First-principles data

When Cu₂CdSiSe₄ in P4̄2m, tetragonal is calculated with DD-RSH-CAM with spin-orbit coupling, the calculated band gap is 1.5 eV.
We ran r²SCAN on rock-salt VC in Fm-3m and found that its formation energy is -0.5 eV per atom. When it is measured, the formation enthalpy is -102 kJ/mol (NaCl type, 298 K).
We ran r²SCAN on the (120) surface plane of ordered Mg₀.₇₅Zn₀.₂₅O in Pmn2₁, orthorhombic and found that its surface energy is 1.4 J/m².
We ran r2SCAN+rVV10, for the best-conducting or the mean polarisation on NiVTe₂ in P3̄m1, trigonal (wavelength: 1550, thickness: 10) (remark: above a zero of ε1 at 0.21 eV that is too damped to count) and found that its energy of the lowest plasmon for the best-conducting or the mean polarisation is 18.07 eV.
We ran r²SCAN on La₂Mn₂O₃Se₂ in I4/mmm, tetragonal and found that its density is 6.09 g/cm³, its energy above competing phases is -5 meV/atom and its cohesive energy is 5.64 eV/atom.
When Ni₃(PO₄)(P₂O₇) in P2₁/c, monoclinic is calculated with r2SCAN+U, the shear modulus is 44 GPa and the Young's modulus is 107 GPa.
We ran r2SCAN+D4 with independent particles and HSE06's gap on Y₂Te₃ in Fddd, orthorhombic and found that its spread of the onset of absorption between polarisations is 0.31 eV, its limiting solar efficiency of a film 500 nm thick is 11.7 %, its electronic permittivity by independent particles is 8.10 and its absorption coefficient at 589 nm is 1.03 per μm.
When tetragonal AgGaS₂ is calculated with strained cells' levels (r2SCAN, without spin-orbit coupling), the electrons' deformation potential is 6.0 eV.
We ran r²SCAN on Tl₃AsO₄ in P6₃, hexagonal and found that its bulk modulus is 11 GPa.
We ran r2SCAN+rVV10 on NbRuSb half-Heusler and found that its shear modulus is 74 GPa and its Young's modulus is 197 GPa.
We ran a photodiode's simulation (drift-diffusion, with HSE06's gap and AMSET on r2SCAN's bands) on 6H-perovskite Ba₃MgSb₂O₉ and found that its photodiode bandwidth is 6.4364 GHz, its bandwidth-efficiency product is 6.44 GHz, its saturation current density is 1363.9 A/cm² and its quantum efficiency at 213 nm is 100 %.
We ran r²SCAN on the (110) surface plane of andalusite-type Al₂GeO₅ and found that its ionization energy is 7.9 eV.